Simulation summary

hydroxylated α-cristobalite SiO2(101) (single silanols, 4.9 OH/nm²), surface O atom (bonded to Si, and to Ti of the adsorbate; 0.3 Å below the adsorbate-free surface's top heavy atom) beside the adsorbed product of the step O-Ti(C5H5)(NMe2)2* + O3 → O-Ti(NMe2)2(C5H5O3)* (earlier: TiCp(NMe2)3 binds at O-H and loses NMe2 as HNMe2), areal coverage of 0.61 per square nanometer
functional: r2SCAN ΔSCF on r2SCAN+rVV10 geometries
remark: its lab check passed, but had no case like this; the product may have lower forms
core-level O 1s binding energy (from the vacuum level of the adsorbate-free surface, calibrated to one measured line): 536.74 eV
core-level O 1s binding-energy shift (relative to the substrate's own line): -1.23 eV
initial-state part of the O 1s shift (relative to the substrate's own line): -0.31 eV
final-state (screening) part of the O 1s shift (relative to the substrate's own line): -0.92 eV

the aqueous equilibrium [Ga(H2O)6]³⁺ + C4H13N3 ⇌ [Ga(C4H13N3)(H2O)3]³⁺ + 3 H2O, ligand, in any protonation state: diethylenetriamine
functional: DLPNO-CCSD(T)/CBS//B3LYP-D4 plus ωB97M-V/SMD solvation with no outer waters
remark: the same calculation in ωB97M-V/SMD missed its lab check; the method's mean absolute error on like measurements is 9.5 log units
log10 of the binding constant at 25 °C: 30.1

Si-H bond cleavage in SiH(GeH3)(OH)-H (SiGe cluster model) by aqueous HF2⁻, with 3 extra explicit water molecules and 1 M etchant, via an associative route
functional: ωB97M-V/SMD//B3LYP-D4
remark: this method missed its lab check; the change with temperature is unreliable
Gibbs energy barrier at 80 °C (largest rise from the reactants or any minimum reached first): 67.9 kJ/mol
log10 of the Eyring rate per bond in s⁻¹ (80 °C, 1 mol/L of etchant): 2.8

clean W(110), C atom (bonded to 3 H and N; C-N 1.46 Å; one of 4 alike) of intact adsorbed Sn(NMe2)4, areal coverage of 0.88 per square nanometer
functional: PBEsol ΔSCF on r2SCAN+rVV10 geometries
remark: its lab check passed, but had no case like this; at best metastable, as a reacted form is lower
core-level C 1s binding energy (from the Fermi level, calibrated to one measured line): 285.15 eV

amorphous In-Ga-O with In:Ga = 1:2, O atom (neighbours Ga at 1.90 Å (which has 3 O), Ga at 1.91 Å (5 O), In at 2.14 Å (6 O); 2.98 Å from the defect) at an O vacancy holding one H (charge -1; as H on metal; the missing O was bonded to 3 Ga; nearest metals Ga at 1.9 Å, Ga at 2.2 Å, Ga at 2.5 Å, Ga at 2.5 Å and Ga at 2.9 Å)
functional: LAK ΔSCF on r2SCAN geometries
remark: not checked against measurements; a learned potential made the glass; metals trap two of the electrons, and in HSE06 such forms are almost never as stable as charge +1; includes a lasting rearrangement of the glass; without the cell's charged background, about 0.2 eV higher per unit of positive charge
core-level O 1s binding-energy shift (relative to its element's mean in the defect-free film): -0.42 eV

cuprite red copper oxide, (Zn_Cu + V_Cu) complex, charge 0, atom: Zn with 4 O at 2.02 Å, part of the defect
functional: r2SCAN ΔSCF
remark: such values missed their lab check, which had only other elements
initial-state part of the Zn 2p shift (relative to Zn on Cu's site at charge +1): -2.06 eV

gas-phase protolysis SiH3N(CH3)2 + CH3CH(CH3)OH → SiH2(N(CH3)2)(OCH(CH3)2) + H2
functional: r2SCAN-D4//ωB97X-D3(BJ)
remark: the same calculation in ωB97M-V missed its lab check on activation energies
activation enthalpy at 298 K (from separated reactants, singlet path): 93.7 kJ/mol

amorphous In-Ga-Zn oxide (In:Ga:Zn = 4:1:1), O atom (of a hydroxyl; neighbours In at 2.14 Å (which has 5 O), Zn at 2.21 Å (4 O), In at 2.27 Å (6 O); H at 0.984 Å; 0.98 Å from the defect) at interstitial H (charge -1; as a hydroxyl; nearest metals In at 2.4 Å, Ga at 2.5 Å, In at 2.5 Å, In at 2.6 Å and Zn at 2.7 Å)
functional: LAK on r2SCAN geometries
remark: such values missed their lab check; a learned potential made the glass; it may ionize in a larger cell; metals trap two of the electrons, and in HSE06 such forms are almost never as stable as charge +1; includes a lasting rearrangement of the glass
quadrupole coupling C_Q of ¹⁷O: -5.65 MHz
field-gradient asymmetry η: 0.56